Calculated properties

According to DFT-LDA, Ba2ZnSO6 (Fm-3m) has an E_f of -2.14 eV per atom.